We ran r²SCAN on ordered Zn0.5Cd0.5SiP1.5As0.5 (P1) and found that its avg. distance from Cd to its 4 NNs is 2.549 Å.
We ran HSE on HgCd3SSe3 (Cm) and found that its avg. distance from Cd to its 4 NNs is 2.632 Å.
We ran r²SCAN on ordered Ca2Zn0.5Cd0.5As2 (Cm) and found that its avg. distance from Cd to its 4 NNs is 2.703 Å and its avg. distance from Zn to its 4 NNs is 2.599 Å.
We ran HSE on Be4ZnCdSe6 (P1) and found that its avg. distance from Cd to its 4 NNs is 2.596 Å.